| formula | symmetry | functional | result |
|---|---|---|---|
| triclinic cesium mercury plutonium bromide (CsHg₂PuBr₈) | P1̄, triclinic | r2SCAN+rVV10 shifted to the HSE06 gap | index of refraction at 589 nm along a principal axis tilted 38° from b 1.85; refractive index at 589 nm in a direction 35° from the a axis 1.90; principal index of refraction at λ = 589 nm with vibration direction 43° from c 2.01 |
| C16H13NO5S2Se | P21 | r2SCAN+rVV10 shifted to the HSE06 gap | refractive index at 589 nm in a direction 26° from the a axis 1.80; refractive index for 589 nm light polarised parallel to the b-axis 2.00; principal index of refraction at λ = 589 nm with vibration direction 30° from c 2.01 |